Calculated properties

compound & symmetry & method & remark & mixing enthalpy with respect to P63mc InN and P63mc GaN [meV/atom] \\
\hline
InGa5N6 & P31m & DFT-PBE & doubtful: it includes the strain energy of another functional's geometry & 12.92 \\